DFT results

Task: estimate the r2SCAN+rVV10 result for orthorhombic lanthanum nitride (LaN) in Pnma.
Answer: mass density 6.85 g/cm³ and E_coh 6.10 eV/atom
Experiment gives LaN (Fm-3m) a cohesive energy of 6.26 eV per atom. Experiment gives LaN (cubic, Fm-3m) a density of 6.9 g/cm³ (theoretical).

Q: What does r2SCAN+rVV10 give for hexagonal boron oxyfluoride (BOF) in P63/m?
A: The mass density is 2.90 g/cm³, the decomposition energy (negative if stable) is 24 meV/atom and the E_coh is 6.10 eV/atom.

Q: What does r²SCAN give for cubic Hf6Co8Be15 in Fm-3m?
A: The mass density is 8.57 g/cm³, the decomposition energy (negative if stable) is 43 meV/atom, the E_coh is 4.86 eV/atom and the density of states at the Fermi energy is 0.42 per eV per atom.

Q: What does r²SCAN give for cubic BaAlBO4 in F-43m?
A: The mass density is 4.02 g/cm³, the decomposition energy (negative if stable) is 51 meV/atom and the E_coh is 6.37 eV/atom.

Task: estimate the r²SCAN result for monoclinic RbSrPd4Tl2 in C2/c.
Answer: mass density 7.90 g/cm³, decomposition energy (negative if stable) 51 meV/atom, E_coh 3.23 eV/atom and density of states at the Fermi energy 0.38 per eV per atom

Q: What does r²SCAN give for monoclinic LiLaP2 in P21/m?
A: The mass density is 4.19 g/cm³, the decomposition energy (negative if stable) is 1 meV/atom and the E_coh is 4.29 eV/atom.

Q: What does r²SCAN give for tetragonal TiHg in P4/mmm?
A: The mass density is 11.09 g/cm³, the decomposition energy (negative if stable) is -31 meV/atom, the E_coh is 2.70 eV/atom and the density of states at the Fermi energy is 0.67 per eV per atom.

Q: What does r2SCAN+U give for rhombohedral RbVF3 in R-3m?
A: The mass density is 4.16 g/cm³ and the decomposition energy (negative if stable) is 33 meV/atom.

Q: What does r2SCAN+rVV10 give for rhombohedral thallous bromide (TlBr) in R3m?
A: The mass density is 6.06 g/cm³, the decomposition energy (negative if stable) is 118 meV/atom and the E_coh is 2.75 eV/atom.
As measured, TlBr (Pm-3m) has a cohesive energy of 111.5 kcal/mol (experimental atomization energy per formula unit). As measured, TlBr (cubic, Pm-3m) has a density of 7.557 g/cm³ (290.3 K).

Q: What does r²SCAN give for triclinic Cs2Al2O(PO4)2 in P-1?
A: The mass density is 3.48 g/cm³, the decomposition energy (negative if stable) is -42 meV/atom and the E_coh is 5.52 eV/atom.
As measured, Cs2Al2O(PO4)2 (triclinic) has a density of 3.502 g/cm³ (single crystal, calculated from X-ray cell).

Q: What does r2SCAN+rVV10 give for monoclinic lithium metaborate (LiBO2) in P21/c?
A: The mass density is 2.27 g/cm³ and the E_coh is 5.97 eV/atom.
In experiments on it, the density is 2.18 g/cm³.

Task: estimate the r²SCAN result for orthorhombic SrAlSbTe4 in Pmma.
Answer: mass density 4.87 g/cm³, decomposition energy (negative if stable) 131 meV/atom, E_coh 3.14 eV/atom and density of states at the Fermi energy 0.18 per eV per atom

Task: estimate the r²SCAN result for cubic Ti9Os3Rh4 in Pm-3m.
Answer: mass density 9.90 g/cm³, E_coh 6.23 eV/atom and density of states at the Fermi energy 0.644 per eV per atom

Task: estimate the r²SCAN result for monoclinic Sr2ScReO6 in P21/c.
Answer: mass density 6.50 g/cm³ and E_coh 6.17 eV/atom

Task: estimate the r2SCAN+U+rVV10 result for rhombohedral Rb2LiMoCl6 in R-3m.
Answer: mass density 3.20 g/cm³ and decomposition energy (negative if stable) -23 meV/atom

Q: What does r²SCAN give for Y2Fe9Al8 in R-3m?
A: The mass density is 5.37 g/cm³, the decomposition energy (negative if stable) is 10 meV/atom, the E_coh is 4.47 eV/atom and the density of states at the Fermi energy is 0.38 per eV per atom.